## Hf(CH3)Cp adsorbed on Hf/N-terminated HfN(100)
rev-vdW-DF2 results
remark: the program warned about an electronic state
shortest Hf–N bond length between adsorbate and surface: 2.11 Å
nearest-neighbor distance from adsorbate Hf to surface Hf: 3.09 Å
shortest C–Hf bond length between adsorbate and surface: 2.51 Å
maximum Hf-C bond length within the adsorbate: 2.55 Å
longest C-C bond length in the adsorbate: 1.44 Å